DFT results

Crystal & Case & Theory & Force on the TiCl group directed back towards the surface at 71.56 fs [eV/Å] & Force on the TiCl group directed back towards the surface at 88.51 fs [eV/Å] & Force on the TiCl group directed back towards the surface at 110.74 fs [eV/Å] & Force on the TiCl group directed back towards the surface at 132.77 fs [eV/Å] & Force on the TiCl group directed back towards the surface at 159.53 fs [eV/Å] \\
\hline
chlorinated rutile TiO2(110), with 2.6 terminal Cl and 2.6 bridging Cl per nm² & recoil ejection of TiCl from the surface, kick along the outward normal to the group TiCl as a whole, which has 5 Ti-O bonds to the surface and whose Ti lies 2.21 Å below the highest atom, 1.15 nm² cell at 0 K, one trajectory after a recoil of 23.34 eV & r2SCAN molecular dynamics & 2.25 & 1.61 & 0.91 & 0.57 & 0.39 \\